Crystal & Symmetry & Case & Functional & Remark & Result \\
\hline
TaW$_{3}$S$_{4}$Se$_{4}$ & P3m1 & Sc$_{\mathrm{W}}$ center (site 1 of 3), 1/9 substitution & PBE+D3(BJ) & - & average DOS within approximately ±0.4 eV of the Fermi level 0.333 states/eV per atom \\
FeRu$_{3}$Zn$_{2}$Ge$_{2}$ & I4mm & - & LDA & doubtful: it includes the strain energy of another functional's geometry & formation energy referenced to the P4/mmm phases of Ru$_{2}$ZnGe and Fe$_{2}$ZnGe 14.32 meV per atom \\